Simulation summary

DFT-LDA run on ZrCu2Ge2 [I4/mmm] finished: DOS within ~0.2 eV of E_F = 0.326 states/eV per atom
PET-OMat-S (machine-learned potential) run on TaNbSi2C4 [P3m1], -1.5% biaxial strain in the (10-10) plane finished: lowest ω_opt(Γ) (< 0 if imaginary) = 51.59 cm^-1
DFT (r2SCAN) run on InGaSe2 [Cm] finished: enthalpy of formation = -0.59 eV per atom
hybrid DFT (HSE06) run on ScAg2Ga [P4/mmm] (remark: without LO-TO splitting) finished: highest Γ-point phonon frequency = 213 cm^-1
PET-OMat-S (machine-learned potential) run on K2VBr3F [Immm] (remark: not the ground state) finished: Hill shear modulus = 12.31 GPa, Young's modulus E in the Hill approximation = 31.49 GPa, Voigt-Reuss-Hill Poisson ratio ν_VRH = 0.279, longitudinal wave velocity of the polycrystalline aggregate = 3.509 km s⁻¹, polycrystalline shear wave velocity = 1.942 km s⁻¹, θ_D^el = 211.6 K
r2SCAN+D3(BJ) run on bismuthinite (Bi2S3) [Pnma], +1.5% biaxial strain in the (100) plane finished: strain energy E_s = 3.038 meV atom⁻¹, average in-plane stress (tensile positive) = 1.269 GPa
hybrid DFT (HSE06) run on beryllium telluride [P42/mnm], uniaxially strained by +2% along [110], zero transverse strain finished: theoretical min. direct gap = 3.007 eV [experiment: unstrained BeTe (F-43m): smallest direct gap 4.1 eV (298 K)]
SevenNet-0 (machine-learned potential) run on YPtP2 [I-4m2] (remark: without LO-TO splitting) finished: highest Γ-point phonon frequency = 401 cm^-1
hybrid DFT (HSE06) run on TiMoN [P31m] finished: DOS within ~0.2 eV of E_F = 0.338 states/eV per atom
DFT (PBEsol) run on TaNbAs2P2 [Cm] finished: Hill shear modulus = 108.6 GPa, Young's modulus E in the Hill approximation = 264.6 GPa, Voigt-Reuss-Hill Poisson ratio ν_VRH = 0.219, longitudinal wave velocity of the polycrystalline aggregate = 6.111 km s⁻¹, polycrystalline shear wave velocity = 3.667 km s⁻¹, θ_D^el = 473.0 K
DFT-LDA run on CaCdNH [P63mc] finished: directionally averaged hole effective mass (harmonic mean) = 0.815 m0
DFT (PBEsol) run on antiperovskite Ti3InN, (001) in-plane biaxial strain of -2% finished: mean atomic volume = 14.2 Å3/atom